L10 AlTi, biaxial ε∥ = +1.5%, (001) plane by DFT-PBEsol -> resistivity–mean free path product in the basal plane 8.182 10⁻¹⁶ Ω m², ρλ along the c-axis 10.47 10⁻¹⁶ Ω m², total energy per atom referenced to zero strain 4.130 meV per atom, average in-plane normal stress (+ tensile, − compressive) 2.449 GPa
CNb (space group P-6m2) by PBE+rVV10L -> resistivity–mean free path product in the basal plane 6.596 10⁻¹⁶ Ω m², ρλ along the c-axis 8.321 10⁻¹⁶ Ω m²
rock-salt LaSe (space group Fm-3m), +1.5% (001) biaxial strain, out-of-plane dimension fixed by DFT (r2SCAN) -> resistivity–mean free path product in the basal plane 12.41 10⁻¹⁶ Ω m², ρλ along the c-axis 11.50 10⁻¹⁶ Ω m²
RuRh (space group R-3m) by DFT-PBEsol -> resistivity–mean free path product in the basal plane 3.860 10⁻¹⁶ Ω m², ρλ along the c-axis 4.769 10⁻¹⁶ Ω m²
Lu (space group P6_3/mmc) by DFT-PBEsol -> resistivity–mean free path product in the basal plane 13.49 10⁻¹⁶ Ω m², ρλ along the c-axis 5.811 10⁻¹⁶ Ω m²
Li (space group Im-3m), -3% biaxial strain in the (001) plane by WC -> resistivity–mean free path product in the basal plane 9.375 10⁻¹⁶ Ω m², ρλ along the c-axis 9.399 10⁻¹⁶ Ω m², total energy per atom referenced to zero strain 0.053 meV per atom, average in-plane normal stress (+ tensile, − compressive) 0.070 GPa
D022 Al3Ti, pressure: 6 GPa by DFT-PBEsol -> resistivity–mean free path product in the basal plane 13.75 10⁻¹⁶ Ω m², ρλ along the c-axis 14.56 10⁻¹⁶ Ω m²
PtAg2 (space group P-3m1), on the lattice of PtCu2 by DFT-PBEsol -> resistivity–mean free path product in the basal plane 7.028 10⁻¹⁶ Ω m², ρλ along the c-axis 10.53 10⁻¹⁶ Ω m²